Calculated properties

DFT (r2SCAN) gives NiRhCu4 [P4/mmm] an absorption of a small sphere in water (400 to 700 nm) of 17 μm²/μm³ and an absorption of a small sphere in water (700 to 1350 nm) of 3.8 μm²/μm³. DFT (r2SCAN) gives Ca6Zn5Ga [Cmmm] an absorption of a small sphere in water (400 to 700 nm) of 30 μm²/μm³ and an absorption of a small sphere in water (700 to 1350 nm) of 6.9 μm²/μm³. DFT (r2SCAN) gives La3Ga [Pm-3m] an absorption of a small sphere in water (400 to 700 nm) of 14 μm²/μm³ and an absorption of a small sphere in water (700 to 1350 nm) of 3.6 μm²/μm³. DFT (r2SCAN) gives Y2FeRu3 [R-3m] an absorption of a small sphere in water (400 to 700 nm) of 13 μm²/μm³ and an absorption of a small sphere in water (700 to 1350 nm) of 3.0 μm²/μm³. DFT (r2SCAN) gives NbSn5 [Pmma] an absorption of a small sphere in water (400 to 700 nm) of 8.5 μm²/μm³ and an absorption of a small sphere in water (700 to 1350 nm) of 2.5 μm²/μm³. DFT (r2SCAN) gives SrSc2Pd3 [P4/mmm] an absorption of a small sphere in water (400 to 700 nm) of 32 μm²/μm³ and an absorption of a small sphere in water (700 to 1350 nm) of 5.9 μm²/μm³. DFT (r2SCAN) predicts that La3RuCu [C2/m] has an absorption of a small sphere in water (400 to 700 nm) of 14 μm²/μm³ and an absorption of a small sphere in water (700 to 1350 nm) of 4.4 μm²/μm³. r2SCAN+rVV10 gives AgAsSe [Pnma] an absorption of a small sphere in water (400 to 700 nm) of 9.8 μm²/μm³ and an absorption of a small sphere in water (700 to 1350 nm) of 3.3 μm²/μm³. DFT (r2SCAN) predicts that Mg3Ir3Zn2B [P-62m] has an absorption of a small sphere in water (400 to 700 nm) of 11 μm²/μm³ and an absorption of a small sphere in water (700 to 1350 nm) of 5.3 μm²/μm³. DFT (r2SCAN) gives RhPd3Sb2 [C2/m] an absorption of a small sphere in water (400 to 700 nm) of 15 μm²/μm³ and an absorption of a small sphere in water (700 to 1350 nm) of 3.9 μm²/μm³. DFT (r2SCAN) predicts that LaRhAuSi2 [I-4m2] has an absorption of a small sphere in water (400 to 700 nm) of 21 μm²/μm³ and an absorption of a small sphere in water (700 to 1350 nm) of 7.4 μm²/μm³. DFT (r2SCAN) predicts that LaZnGe [P-6m2] has an absorption of a small sphere in water (400 to 700 nm) of 13 μm²/μm³ and an absorption of a small sphere in water (700 to 1350 nm) of 3.3 μm²/μm³. DFT (r2SCAN) gives SrPd4Bi [F-43m] an absorption of a small sphere in water (400 to 700 nm) of 19 μm²/μm³ and an absorption of a small sphere in water (700 to 1350 nm) of 5.6 μm²/μm³. DFT (r2SCAN) predicts that AgGa2Al9 [P4/mmm] has an absorption of a small sphere in water (400 to 700 nm) of 2.6 μm²/μm³ and an absorption of a small sphere in water (700 to 1350 nm) of 0.58 μm²/μm³. DFT (r2SCAN) predicts that KTi6S8 [P-3] has an absorption of a small sphere in water (400 to 700 nm) of 26 μm²/μm³ and an absorption of a small sphere in water (700 to 1350 nm) of 9.8 μm²/μm³. DFT (r2SCAN) predicts that YMgAu2 [P4/mmm] has an absorption of a small sphere in water (400 to 700 nm) of 32 μm²/μm³ and an absorption of a small sphere in water (700 to 1350 nm) of 3.4 μm²/μm³. DFT (r2SCAN) predicts that Ba2PtCu3Sb4 [P-4m2] has an absorption of a small sphere in water (400 to 700 nm) of 17 μm²/μm³ and an absorption of a small sphere in water (700 to 1350 nm) of 10 μm²/μm³. DFT (r2SCAN) gives Zr2RhGe [Pmc21] an absorption of a small sphere in water (400 to 700 nm) of 13 μm²/μm³ and an absorption of a small sphere in water (700 to 1350 nm) of 4.0 μm²/μm³. r2SCAN+rVV10 gives Ca10Bi4O3 [I4/mmm] an absorption of a small sphere in water (400 to 700 nm) of 4.7 μm²/μm³ and an absorption of a small sphere in water (700 to 1350 nm) of 14 μm²/μm³. DFT (r2SCAN) gives VMnRu [I4mm] an absorption of a small sphere in water (400 to 700 nm) of 7.9 μm²/μm³ and an absorption of a small sphere in water (700 to 1350 nm) of 2.5 μm²/μm³. DFT (r2SCAN) predicts that RhPt5B3 [C2/m] has an absorption of a small sphere in water (400 to 700 nm) of 17 μm²/μm³ and an absorption of a small sphere in water (700 to 1350 nm) of 5.1 μm²/μm³. DFT (r2SCAN) predicts that MgZr5P6 [C2/m] has an absorption of a small sphere in water (400 to 700 nm) of 15 μm²/μm³ and an absorption of a small sphere in water (700 to 1350 nm) of 11 μm²/μm³. DFT (r2SCAN) predicts that Y3RhGa3 [C2/m] has an absorption of a small sphere in water (400 to 700 nm) of 20 μm²/μm³ and an absorption of a small sphere in water (700 to 1350 nm) of 6.2 μm²/μm³. DFT (r2SCAN) gives Y2Sc4Si3O2 [I4/mmm] an absorption of a small sphere in water (400 to 700 nm) of 16 μm²/μm³ and an absorption of a small sphere in water (700 to 1350 nm) of 6.4 μm²/μm³. r2SCAN+rVV10 predicts that Ba3Au4Sb2 [C2/m] has an absorption of a small sphere in water (400 to 700 nm) of 20 μm²/μm³ and an absorption of a small sphere in water (700 to 1350 nm) of 5.6 μm²/μm³. DFT (r2SCAN) predicts that Ti2Fe3Al [P63/mmc] has an absorption of a small sphere in water (400 to 700 nm) of 13 μm²/μm³ and an absorption of a small sphere in water (700 to 1350 nm) of 4.0 μm²/μm³. DFT (r2SCAN) gives Zr8C2N [C2/m] an absorption of a small sphere in water (400 to 700 nm) of 16 μm²/μm³ and an absorption of a small sphere in water (700 to 1350 nm) of 6.2 μm²/μm³. DFT (r2SCAN) predicts that Y2PdSn3 [Cm] has an absorption of a small sphere in water (400 to 700 nm) of 14 μm²/μm³ and an absorption of a small sphere in water (700 to 1350 nm) of 5.5 μm²/μm³. DFT (r2SCAN) predicts that Sr2Ag3In4Ga [P-4m2] has an absorption of a small sphere in water (400 to 700 nm) of 23 μm²/μm³ and an absorption of a small sphere in water (700 to 1350 nm) of 5.0 μm²/μm³. DFT (r2SCAN) predicts that V2FeB2 [P4/mbm] has an absorption of a small sphere in water (400 to 700 nm) of 12 μm²/μm³ and an absorption of a small sphere in water (700 to 1350 nm) of 4.1 μm²/μm³. DFT (r2SCAN) gives VCrP2 [P-3m1] an absorption of a small sphere in water (400 to 700 nm) of 14 μm²/μm³ and an absorption of a small sphere in water (700 to 1350 nm) of 4.8 μm²/μm³. DFT (r2SCAN) predicts that Sc2RhPdGa4 [Amm2] has an absorption of a small sphere in water (400 to 700 nm) of 17 μm²/μm³ and an absorption of a small sphere in water (700 to 1350 nm) of 6.3 μm²/μm³.